Simulation summary

| Crystal | Symmetry | Case | Theory | Remark | Result | experimental value |
|---|---|---|---|---|---|---|
| monoclinic zinc molybdenum oxide | - | In-for-Zn substitution (In_Zn), 1 in 4 | TASK | - | calculated largest gap near EF 2.899 eV; calculated energy gap between occupied and unoccupied states 0.000 eV | undoped ZnMoO4 (wolframite, P2/c): band gap 3.22 eV |
| tetragonal Ag2BaF8 | I422 | Cu-for-Ag substitution (Cu_Ag), 1 in 6 | PBEsol | - | calculated largest gap near EF 1.273 eV; calculated energy gap between occupied and unoccupied states 1.273 eV | - |
| ZrTiSe2Te2 | - | neutral Ti-on-Te antisite in a sheet, 36-atom cell | LDA | doubtful | E_vac − EF 4.90 eV | - |
| Ge3O4 | - | (010)-oriented slab, about 12 Å thick, with S for the outermost O | HISS | - | calculated electronic band gap 2.01 eV | - |
| rhombohedral Pb4SSeTe2 | R-3m | As-for-Se substitution (As_Se), 1 in 4 | r2SCAN | - | unit-cell edge length a 4.433 Å; c lattice constant 43.71 Å; average nearest-neighbor distance at the 6-coordinate dopant site 3.012 Å; relative change in volume per atom -0.916 % | - |
| tetragonal Ga4Ir3PtSr2 | P-4m2 | Al-for-Ga substitution (Al_Ga) (site 1 of 3), 1 in 16 | r2SCAN | - | unit-cell edge length a 4.292 Å; c lattice constant 10.36 Å; average nearest-neighbor distance at the 4-coordinate dopant site 2.515 Å; relative change in volume per atom -0.049 % | - |
| hexagonal C2GaSiTi4 | P-6m2 | Hg-for-Ga substitution (Hg_Ga), 1 in 4 | r2SCAN | - | ΔE_sub 0.91 eV | - |
| monoclinic Ga5InSe3Te3 | Cm | - | HISS | - | calculated direct band gap 2.070 eV | - |
| cubic BCo6Hf2 (111) surface | Fm-3m | 8.6 Å film | r2SCAN | - | magnetic moment 0.53 Bohr magnetons per atom | - |
| monoclinic Bi3CoMn2S6 | C2/m | - | r2SCAN | doubtful | aggregate shear-wave velocity VS 1.681 km/s; Debye temperature from elastic constants 203.4 K | - |
| cubic Ga7Hf | Fm-3m | Sn-for-Ga substitution (Sn_Ga) (next to 12 Ga), 1 in 28 | SG4 | doubtful: it includes the strain energy of another functional's geometry | ΔE_sub 0.41 eV | - |
| Pb6Se5Te | C2/m | (010) surface, 13.1 Å film | LDA | - | ionisation energy 4.83 eV | - |
| trigonal MgS3Sr2 (10-10) surface | P-3m1 | 3.5 Å film | TASK | - | EA 0.95 eV | - |
| As5P | Aem2 | - | PET-MAD-S 1.6+D3(BJ) (machine-learned potential) | doubtful: it relaxed to a cell whose proportions differ from the given one's by over 8% | formation energy per atom 0.02 eV per atom | - |
| monoclinic Al3GaIn2N6 | Pm | - | PET-MAD-S 1.6+D3(BJ) (machine-learned potential) | - | G_Hill 96.87 GPa; E_Hill 246.9 GPa; maximum zone-centre phonon frequency ω_max of the modelled cell 780.3 cm^-1; mixing energy relative to InGa2N3 and InAl2N3 in the Pmn21 structure -4.396 meV/atom; VRH Poisson's ratio 0.274; Vickers hardness (empirical model) 14.63 GPa | - |
| monoclinic F2O4Pb2S (001) surface | C2/c | 12.3 Å film | HSE06 | - | E_surf 0.22 J m-2 | - |
| trigonal CsP2RbZn2 (11-20) surface | P-3m1 | 8.1 Å film | HISS | - | calculated electronic band gap 2.20 eV | - |
| SrLa5Au6 | Cmmm | (100) surface, 7.9 Å film | r2SCAN+SOC | - | E_vac − EF 2.79 eV | - |
| tetragonal Ag12AlZn3 | P4/mmm | - | r2SCAN | - | DOS near EF (about ±0.4 eV) 0.283 states/eV per atom | - |
| Hf2ZrN | Pnna | - | PET-MAD-S 1.6 (machine-learned potential) | without LO-TO splitting | highest phonon wavenumber at q = 0 (without LO–TO splitting) 514 cm^-1 | - |
| InB4PSb4 | I-4 | neutral Sb interstitial, 30-atom cell, from the pure elements | r2SCAN | - | defect formation energy 5.31 eV | - |
| tetragonal AgAl (100) surface | P4/mmm | 12.8 Å film | rMS-RPBEl | - | E_vac − EF 3.99 eV | - |
| monoclinic S5SeSn2V | Cm | atomically thin sheet, 1 layer | rVV10 | - | largest atomic spin magnetic moment 0.944 μB | - |
| RuRhCo | I4mm | (110) surface, 9.3 Å film | PBEsol | doubtful | E_surf 3.02 J m-2 | - |
| ScZrIrAg | F-43m | (110) surface, 4.7 Å film | optB88-vdW | - | E_vac − EF 3.90 eV | - |
| Mg2Pb2S3Se | Pm | neutral Se-on-S antisite (site 3 of 3), 32-atom cell | r2SCAN | - | average outward relaxation of the first-neighbor shell around the defect 0.081 Å; max. displacement of host atoms 0.089 Å | - |
| rhombohedral Fe4Mn2Ni | R-3m | - | r2SCAN | without LO-TO splitting | highest phonon wavenumber at q = 0 (without LO–TO splitting) 310 cm^-1 | - |
| BaCaPd10 | Pmmm | neutral Pd vacancy (site 3 of 5), 24-atom cell | BLYP | - | DOS near EF (about ±0.4 eV) 0.871 states/eV per atom | - |
| monoclinic Ge7SSe5Te | Cm | neutral H at an interstitial site (H_i), 42-atom cell | HSE06 | - | calculated largest gap near EF 0.358 eV; calculated energy gap between occupied and unoccupied states 0.000 eV | - |
| triclinic Pb7Se2Te5 | P-1 | - | PBEsol | - | unit-cell edge length a 4.486 Å; lattice constant b 7.774 Å; c lattice constant 13.45 Å | - |
| rhombohedral Pd2SnTi2 | R-3m | - | WC | - | magnetic moment 0.33 Bohr magnetons per atom | - |
| rhombohedral As2STe2 | R-3m | atomically thin sheet, 2 layers | HSE06+D3 | - | calculated direct band gap 1.315 eV; direction-averaged hole mass mh (harmonic mean) 0.267 m_e | - |